compound, symmetry, system, method, result
CuLuO2, "R-3m, #166", -2.4% strain applied along the [1-100] axis, MACE-MPA-0 (machine-learned potential), "elastic strain energy 4.092 meV/atom; uniaxial stress (+ tensile, − compressive) -3.668 GPa"
In2Ga2N3As, P3m1, +1.6% uniaxial strain along [0001], PET-OMAD-S (machine-learned potential), "elastic strain energy 2.207 meV/atom; uniaxial stress (+ tensile, − compressive) 2.724 GPa"
Ni5In2, Cccm, "+3% biaxial strain in the (001) plane, other dimensions held", PET-OMat-S (machine-learned potential), elastic strain energy 22.22 meV/atom; mean biaxial stress (tension positive) 7.961 GPa
Mn4N, Pm-3m, -1.5% biaxial strain in the (110) plane, DFT (LDA), elastic strain energy 8.470 meV/atom; mean biaxial stress (tension positive) -9.683 GPa
Cr2TiHf3Si4, "Amm2, #38", +1% strain applied along the [100] axis, PET-MAD-S 1.6 (machine-learned potential), "elastic strain energy 0.703 meV/atom; uniaxial stress (+ tensile, − compressive) 1.550 GPa"
Cu2KCsC4, "P4/mmm, #123", under biaxial strain of +1% in the (001) plane, DFT-r2SCAN, elastic strain energy 0.527 meV/atom; mean biaxial stress (tension positive) 0.395 GPa
Hf3SnSe7Te, P3m1, +0.8% biaxial strain in the (0001) plane, rev-vdW-DF2, elastic strain energy 1.081 meV/atom; mean biaxial stress (tension positive) 0.948 GPa
4H-ZnS, P63mc, -0.5% biaxial strain in the (11-20) plane, Stillinger-Weber (force field), elastic strain energy 0.303 meV/atom; mean biaxial stress (tension positive) -0.497 GPa